DFT results

| compound | case | functional | remark | activation energy [eV] | reverse activation energy from the adsorbed products [eV] | E$_{a}$,overall incl. desorption (largest energy increase from any state to a later one) [eV] |
|---|---|---|---|---|---|---|
| amorphous SiO$_{2}$ surface with an OH density of 4.1 nm⁻² | reaction O-H* + O-SnBr3* → (O)2SnBr2* + HBr (later ligand exchange; following O-H* + SnBr4 → O-SnBr3* + HBr; the grafted Sn is bonded to one O of the surface), 1.45 nm² surface cell | ωB97M-V//r²SCAN+rVV10 | r2SCAN+rVV10 missed its lab check on barriers; one patch of a glass that a learned potential made | 1.36 | 0.48 | 1.36 |